Cu2AlGaO4 (Imm2) by r2SCAN meta-GGA → avg. distance from Ga to its 6 NNs 1.980 Å
SrInB2O6 (R-3) by r2SCAN meta-GGA → cell length a 5.005 Å, length of lattice vector c 17.29 Å
Fe5Pt4Ni (110) (Pmmm), 6.5 Å slab by EAM (force field) → surface energy 2.32 J/m^2
Ti8Co3Ni (C2/m) by r2SCAN meta-GGA → formation energy -0.28 eV atom⁻¹
NbIr4Al5 (P4/mmm), substitutional tin on the aluminum site (SnAl) (site 3 of 3), site fraction 1/20 by HSE06 hybrid DFT → substitution energy 3.36 eV
Ca2In5Ga (I4/mmm), substitutional tin on the indium site (SnIn) (next to 4 Ca, 2 Ga and 6 In), site fraction 1/20 by DFT (PBEsol) → substitution energy -0.17 eV
Hf3Sn2Se5Te5 (P1), neutral selenium vacancy (VSe) (site 5 of 5), periodic cell with 30 atoms by HISS → density of states within about 0.4 eV of the Fermi energy 0.232 states/eV per atom
TiNb2Si6 (001) (C222), 19.7 Å slab by r2SCAN+SOC → density of states within about 0.2 eV of the Fermi energy 0.475 states/eV per atom
Hf3Pd4Si4 (Immm) by OFR2 → formation energy -0.83 eV atom⁻¹
Ni4Zn3Ge (I4/mmm), (100) surface, 5.7 Å film by HISS → calculated bandgap 0.00 eV
PtSi2 (Pnnm) by PET-MAD-S 1.6 (machine-learned potential) → formation energy -0.45 eV atom⁻¹
LaAu6Si2 (P4/mmm), neutral silicon vacancy (VSi), periodic cell with 36 atoms by r2SCAN meta-GGA → mean outward relaxation of the nearest neighbours around the defect -0.077 Å, displacement d_max of the most displaced host atom 0.122 Å